Ag3BiSe4 (I-42m) by vdW-DF-cx -> density of states within about 0.2 eV of the Fermi energy 0.664 states/eV per atom
cubic Ru2TaMg (Fm-3m, #225) by rSCAN -> density of states within about 0.2 eV of the Fermi energy 0.714 states/eV per atom, average band velocity magnitude at EF 4.252 10⁵ m/s
cubic GaCa3O (Pm-3m, #221), (001) in-plane biaxial strain of +1.6%, no out-of-plane cell relaxation by TM -> density of states within about 0.2 eV of the Fermi energy 0.677 states/eV per atom, E(ε) − E(0) 1.936 meV/atom, mean in-plane normal stress in the tension-positive convention 1.615 GPa
orthorhombic Hf3CO2 (Immm, #71), in the Hf3CN2 lattice by DFT-r2SCAN -> density of states within about 0.2 eV of the Fermi energy 0.312 states/eV per atom
Y2Ir2In (Immm) by DFT-r2SCAN -> density of states within about 0.2 eV of the Fermi energy 0.644 states/eV per atom, intraband plasma frequency ωp (isotropic average) 3.798 eV, mean ρ0 × λ over crystal directions 15.48 10⁻¹⁶ Ω m²
rhombohedral Ni2Co2Ru (R-3m, #166), ε_biax = +0.8% in the (0001) plane by HISS -> density of states within about 0.2 eV of the Fermi energy 0.414 states/eV per atom, DOS spin polarization near EF -40.30 %, largest on-site spin moment 1.863 μ_B
orthorhombic AgAu (Pmmn, #59) by r²SCAN+D3(BJ) -> density of states within about 0.2 eV of the Fermi energy 0.307 states/eV per atom
hexagonal BiCa (P63/mmc, #194), (0001) in-plane biaxial strain of +1.6%, no out-of-plane cell relaxation by DFT-PBEsol -> density of states within about 0.2 eV of the Fermi energy 0.346 states/eV per atom, average band velocity magnitude at EF 7.525 10⁵ m/s, mean in-plane normal stress in the tension-positive convention 1.288 GPa
Mo4ZnGaC2 (P-6m2) by DFT-PBEsol -> density of states within about 0.2 eV of the Fermi energy 0.523 states/eV per atom, VRH shear modulus G 112.5 GPa, aggregate Young's modulus Y (VRH) 285.4 GPa, C11 342.4 GPa, C12 97.21 GPa, C13 165.8 GPa
monoclinic AgPdNi3 (C2/c, #15) by r²SCAN+rVV10 -> density of states within about 0.2 eV of the Fermi energy 0.812 states/eV per atom, DOS spin polarization near EF -64.67 %, largest on-site spin moment 0.825 μ_B
L21 Co2FeGe by PBEsol+SOC -> density of states within about 0.2 eV of the Fermi energy 1.083 states/eV per atom, largest on-site spin moment 2.799 μ_B, largest orbital moment magnitude on any atom 0.073 μ_B
tetragonal Sn3AgCa (I4mm, #107), in the BaAgSn3 lattice by PBEsol+U -> density of states within about 0.2 eV of the Fermi energy 0.368 states/eV per atom
monoclinic Al3Ag2Ti (Pm, #6), in the TiCu2Al3 lattice by DFT-HSE06 -> density of states within about 0.2 eV of the Fermi energy 0.261 states/eV per atom
tetragonal Sn2AuInAg2 (P-4m2, #115) by BEEF-vdW -> density of states within about 0.2 eV of the Fermi energy 0.423 states/eV per atom
hexagonal Au3BaB2 (P6/mmm, #191) by DFT-r2SCAN -> density of states within about 0.2 eV of the Fermi energy 0.362 states/eV per atom, intraband plasma frequency ωp (isotropic average) 5.513 eV, free-carrier plasma energy in the ab plane 5.066 eV, Drude plasma frequency for light polarized along c 6.313 eV, mean ρ0 × λ over crystal directions 12.34 10⁻¹⁶ Ω m², in-plane ρ0 × λ (⊥ c) 13.60 10⁻¹⁶ Ω m²
TaPt2 (Immm), at 6 GPa by r²SCAN-L -> density of states within about 0.2 eV of the Fermi energy 0.533 states/eV per atom, average band velocity magnitude at EF 5.967 10⁵ m/s